First-principles data

| Compound | Symmetry | System | Functional | Remark | Result |
|---|---|---|---|---|---|
| [SbCl₂(OH)₄]- in aqueous media | - | octahedral structure, 2S + 1 = 1 | ωB97M-V/SMD//B3LYP-D4 with no outer waters | - | E(HOMO) -10.411 eV; ε_LUMO (orbital may be diffuse) -0.329 eV; continuum solvation energy -254.4 kJ mol⁻¹; electric dipole moment with respect to the center of mass 3.95 D |
| perovskite-type SrTiO₃ | - | (001) film at +0.5% biaxial strain, space group Ima2, pseudocubic axes a ≤ b | r²SCAN+rVV10 | this method missed its lab check; the cell is polar, so this may be a frozen ferroelectric's response; its symmetry isn't settled; r2SCAN+rVV10 missed a lab check of how strain shifts anatase's soft mode; omits the quantum motion that keeps real SrTiO3 non-polar | wavenumber of the soft transverse optical phonon polarised along a 22 cm-1; soft phonon frequency for polarization along b 22 cm-1; frequency of the soft mode polarized along c 41 cm-1; soft-mode dielectric strength normalised to the sum over all polar phonons (E ∥ a) 0.46; proportion of the ionic dielectric response along b arising from the soft phonon 0.46; soft-mode fraction of the ionic dielectric constant along c 0.21 |
| wurtzite GaN | P6₃mc, #186 | Liᵢ, in the q = +1 charge state | DFT-r2SCAN | - | 3-atom average of the N net atomic charge (Bader) at 1.9 Å from the defect center -1.66 e; 3-atom average of the Ga net atomic charge (Bader) at 2.3 Å from the defect center 1.57 e; 3-atom average of the Ga net atomic charge (Bader) at 2.4 Å from the defect center 1.58 e; 3-atom average of the N net atomic charge (Bader) at 2.6 Å from the defect center -1.62 e; 3-atom average of the N net atomic charge (Bader) at 3.8 Å from the defect center -1.61 e |
| the reaction CH3OH* → CH3* + OH* on Al-terminated θ-CuAl2(001) | - | - | RPBE//rev-vdW-DF2 | - | energy barrier for the surface reaction from the adsorbed initial state 1.03 eV; TS energy vs. gas-phase reactant 0.69 eV |
| the gas-phase ion-pair formation e⁻ + SnMe2(OH) → SnMe(OH)⁺ + CH3⁻ + e⁻ | - | - | PBE0-D3(BJ)//ωB97X-D3(BJ) | not checked against measurements | thermochemical threshold at 0 K 9.49 eV |
| 6-cation-layer brookite TiO₂(001) slab in vacuum | - | hkl in the 9.2 × 5.4 × 5.1 Å cell setting, 1 H₂O/50 Å² adsorbed on each face | r²SCAN+rVV10 | not checked against measurements | interlayer spacing between cation layers 1 and 2 (numbered from the surface, averaged over both faces) 2.546 Å; interlayer spacing between cation layers 2 and 3 (numbered from the surface, averaged over both faces) 2.581 Å; interlayer spacing between cation layers 3 and 4 (numbered from the surface, averaged over both faces) 2.548 Å |
| amorphous SiO2 with 4.1 OH per nm² | - | Cl atom (bonded to Nb; Cl-Nb 2.26 Å) of intact adsorbed NbCl5, coverage 0.69 per nm² | r²SCAN ΔSCF on r²SCAN+rVV10 geometries | its lab check passed, but had no case like this; one small patch, and a learned potential made the glass; the surface is metastable, as it has a lower form | Cl 2p3/2 BE (vs. E_vac of the adsorbate-free surface, one-point calibration to experiment) 205.05 eV |
| gas-phase dissociative ionization e⁻ + HfCl(OMe)3 → HfCl(OMe)2 + OCH3⁺ (rearranged) + 2 e⁻ | - | - | r²SCAN-D4//ωB97X-D3(BJ) | not checked against measurements | thermochemical threshold at 0 K 12.38 eV |
| clean NiAl(110) slab | - | surface Al atom (bonded to 6 Ni and 4 Al, and to F of the adsorbate; 0.1 Å above the adsorbate-free surface's top heavy atom; Al-Ni 2.46 to 2.62 Å, Al-Al 2.88 to 3.01 Å, Al-adsorbate F 1.70 Å; one of 2 alike) beside reacted SF6 (split into F3S (on Ni) and 3 × F (on Al)), surface concentration Γ = 1.08 nm⁻² | PBEsol ΔSCF on r²SCAN+rVV10 geometries | its lab check passed, but had no case like this; other products may be lower | Al 2p3/2 core-level shift with respect to the substrate line 0.31 eV |
| unsupported (011) nanosheet comprising 12 cationic layers of orthorhombic Pca21-ZrO₂ | - | polar axis along c, 1×2 supercell, 1 O²⁻ transferred from the negative to the positive surface per 76 Å² | one-shot HSE06 on r²SCAN+rVV10 orbitals and geometries | not checked against measurements; the k-mesh can miss a band edge | ionization energy I at the face with positive polarization charge 6.54 eV; ionization energy (IE) at the face with negative polarization charge 6.63 eV; χ (P⁺ surface) 1.97 eV; EA (negative polar face) 2.05 eV; computed band gap (counting any surface states) 4.6 eV |
| dissociation of SiClOCH(CH₂N(CH₃)₂)(CH₃)* into SiOCH(CH₂N(CH₃)₂)(CH₃)* and Cl* on Si-terminated NiSi₂(111) | - | - | r²SCAN+rVV10//rev-vdW-DF2 | not checked against measurements | ΔrE for separately adsorbed species -0.16 eV |
| ruthenium (101̄1) substrate carrying an adsorbed layer of atomic hydrogen | - | surface cell area 0.93 nm² | RPBE//rev-vdW-DF2 | - | E_form per adsorbate (mean, 17.3 nm⁻², H₂(g) reference) -0.34 eV; E_form per adsorbate (mean, 22.7 nm⁻², H₂(g) reference) -0.26 eV; E_form per adsorbate (mean, 23.8 nm⁻², H₂(g) reference) -0.25 eV |
| H-terminated 4H-SiC(0001̄) with bilayer steps | - | cell's unreacted C-H bonds (36, held in place) around the step SiH2(g) + H* → SiH3* (at a surface Si atom at a step's edge; with very narrow terraces), cell area 2.6 nm² | PBEsol Born charges | not checked against measurements; the product may have lower forms; rough, from few k-points | total IR intensity of their stretching modes after the reaction step (electric field normal to the surface) 13 km/mol |
| amorphous In-Ga-Zn oxide (In:Ga:Zn = 1:2:1) | - | Zn atom (bonded to 5 O; 3.62 Å from the defect) at an O vacancy holding one H (charge +1; as H on metal; the missing O was bonded to 2 In and 1 Ga; nearest metals In at 2.0 Å, In at 2.1 Å, Ga at 3.0 Å, In at 3.3 Å and Zn at 3.3 Å) | DFT-r2SCAN | not checked against measurements; a learned potential made the glass; without the cell's charged background, about 0.2 eV higher per unit of positive charge; with the core hole its sign may differ | initial-state Zn 1s core-level shift (CLS) from the mean Zn binding energy in the defect-free film -0.10 eV; Zn 1s binding energy shift without final-state effects, relative to the same atom in the absence of the defect -0.09 eV |
| gas-phase dissociation FeCpEt(CO) → FeCp(CO) + C2H5 | - | - | ωB97M-V//ωB97X-D3(BJ) | not checked against measurements; the double hybrid and the other functionals disagree; a ground state's spin is unsure | dissociation energy at 0 K 1.69 eV |
| a-InGaZnO₄ (cooling rate 3 K/ps) | - | H on metal at an O vacancy holding one H (charge -1; with two electrons trapped on metals) | DFT-r2SCAN | such values missed their lab check, which had only other elements; a learned potential made the glass; some sites may ionize in a larger cell; some sites include a lasting rearrangement of the glass; most sites are probably less stable than at charge +1 | size of the quadrupole coupling C_Q of ²H (mean over the 4 sites where it's bonded to 2 In) 0.055 MHz; size of the quadrupole coupling C_Q of ²H (mean over the 3 sites where it's bonded to 1 In and 1 Zn) 0.056 MHz |
| amorphous Ga2O3 | - | Ga atom (bonded to 4 O; 3.92 Å from the defect) at interstitial H (charge +1; as a hydroxyl; nearest metals Ga at 2.3 Å, Ga at 2.4 Å, Ga at 2.5 Å, Ga at 2.7 Å and Ga at 3.1 Å) | HSE06 on r²SCAN geometries | such values missed their lab check; a learned potential made the glass | C_Q (e²qQ/h) of ⁷¹Ga 20.6 MHz |
| amorphous Si₃N₄ with surface densities of 4.3 NH₂ and 4.3 NH per nm² | - | (cyclopentadienyl)tris(dimethylamido)hafnium adsorbed on a full inhibitor layer of benzenethiol (bound by PhSH + NH2* → C6H5S* + NH3; 3.4 per nm²), 1.16 nm² supercell | transition-state theory on r²SCAN+rVV10 | not checked against measurements; one patch of a glass that a learned potential made; the slab has a lower form; with estimated vibrations | log10(k_des/s⁻¹) for molecular desorption at 150 °C 11.7 |
| initially bare cubic TaN(100), after adsorbing 1.3 Cl per nm² | - | reaction HCl(g) → Cl(surface) + 1/2 H2(g), 0.77 nm² cell | rev-vdW-DF2//r²SCAN+rVV10 | not checked against measurements; the starting surface has a lower form | ΔEr averaged over coverage from 0 to this value -1.96 eV |
| surface-bound CO on IrSi (011) in the b < a < c axis setting, Si-terminated | - | - | detailed balance with unit sticking on rev-vdW-DF2 | this method missed its lab check on binding energies | log10(kd/s⁻¹) for desorption at 200 °C 0.9; log10(kd/s⁻¹) for desorption at 300 °C 3.5; log10(kd/s⁻¹) for desorption at 400 °C 5.4 |
| hydroxylated α-Al2O3(0001), with 15.3 bridging OH per nm² | - | reaction O-H* + O-SiH2(NHtBu)* → (O)2SiH2* + tBuNH2 (later ligand exchange; following O-H* + SiH2(NHtBu)2 → O-SiH2(NHtBu)* + tBuNH2; the grafted Si is bonded to one O of the surface), 1.37 nm² cell | HSE06-D3(BJ)//r²SCAN+rVV10 | not checked against measurements | overall reaction energy to separated products, best site found 0.52 eV |
| NH adsorbed on Al-terminated Al3Ti(110) | - | - | RPBE//rev-vdW-DF2 | the same calculation in rev-vdW-DF2 missed its lab check | formation energy relative to NH₃(g) and H₂(g) -0.58 eV |
| BHOC(CH₃)(CHC(CH₃)(O))/Mo(111) | - | - | rev-vdW-DF2 | - | q_Bader(ads) -1.63 e; work function change upon adsorption at one adsorbate per 1.2 nm² -0.37 eV; wavenumber of the stiffest harmonic adsorbate mode 3058 cm-1 |
| TiN (100), bare | - | reaction WF6 → WF5* + F* at a full inhibitor layer of acetylacetone (enol) (bound by Hacac → C5H7O2* + ½ H2; 3.4 per nm²), 1.78 nm² supercell, gas pressure 10 Pa | transition-state theory on rev-vdW-DF2//r²SCAN+rVV10 | not checked against measurements; a product has no bond to the surface, and might desorb; each molecule is taken to wait as the bound ion; its electronic state is in doubt; the adsorbed precursor is ionized, so this holds only at about one per cell; the product can fall back, so it assumes a further step that takes 1 s; with estimated vibrations | log10 of the net rate per site in s⁻¹ at 250 °C, for this reaction in the absence of competing ones -15.4; log10 of the net rate per site in s⁻¹ at 400 °C, for this reaction in the absence of competing ones -12.2; log10 of the net rate per site in s⁻¹ at 550 °C, for this reaction in the absence of competing ones -11.5 |